Bi3SeTe2 in P3m1 / GFN1-xTB (tight binding) / softest optical mode frequency at q = 0 (negative if unstable): 13.08 cm⁻¹
hafnium ditelluride in P-3m1, +2% equibiaxial strain in (0001) / r²SCAN+rVV10 / softest optical mode frequency at q = 0 (negative if unstable): 89.08 cm⁻¹
ordered Si0.25Ge0.75 in P-6m2 / GFN1-xTB (tight binding) / softest optical mode frequency at q = 0 (negative if unstable): 44.49 cm⁻¹
AuSeSnTe in R3m / DFT-PBE / softest optical mode frequency at q = 0 (negative if unstable): 70.87 cm⁻¹
AgO3W in Pm-3m / SevenNet-l3i5 (machine-learned potential) / softest optical mode frequency at q = 0 (negative if unstable): 38.34 cm⁻¹
ordered Ga0.75Al0.25N in P3m1, +1% equibiaxial strain in (0001) / DFT-r2SCAN / softest optical mode frequency at q = 0 (negative if unstable): 112.2 cm⁻¹
lithium gallate in R-3m, using the LiInO2 cell parameters / MACE-MPA-0 (machine-learned potential) / softest optical mode frequency at q = 0 (negative if unstable): -107.3 cm⁻¹
cooperite (platinum(II) sulfide) / PW91 / softest optical mode frequency at q = 0 (negative if unstable): 104.4 cm⁻¹
S2SeZn3 in P3m1, -1.2% equibiaxial strain in (11-20) / DFT-PBE / softest optical mode frequency at q = 0 (negative if unstable): 51.98 cm⁻¹ / direction-averaged optical dielectric constant: 6.370 / static refractive index n(0) averaged over directions: 2.524
Ca2ZrTiO6 in I4/m / BLYP / softest optical mode frequency at q = 0 (negative if unstable): -146.5 cm⁻¹
magnesite (magnesium carbonate) in R-3c / DFT-PBE / softest optical mode frequency at q = 0 (negative if unstable): 202.8 cm⁻¹
SrPbPCl, sheet / DFT-PBEsol / softest optical mode frequency at q = 0 (negative if unstable): 66.60 cm⁻¹
NiAs-type platinum monobismuthide in P6_3/mmc / DFT-PBE / softest optical mode frequency at q = 0 (negative if unstable): 66.84 cm⁻¹
hexagonal close-packed rhenium, uniaxially strained by +1.6% along [1-100], zero transverse strain / EAM (force field) / softest optical mode frequency at q = 0 (negative if unstable): 126.6 cm⁻¹
HfO8SiZr2 in Cmm2 / PBE+U / softest optical mode frequency at q = 0 (negative if unstable): -33.90 cm⁻¹
ordered Ga0.5Al0.5Bi in P-4m2, uniaxial strain ε = -1% along [001] / DFT-PBE / softest optical mode frequency at q = 0 (negative if unstable): 34.19 cm⁻¹